Computed values

We ran GGA-PBEsol on substitutional Zn on the Ag site (ZnAg) in AgAuTe (C2/m) (1 of 8 replaced) and found that its near-Fermi-level density of states (DOS, window half-width ≈ 0.4 eV) is 0.155 states/eV per atom.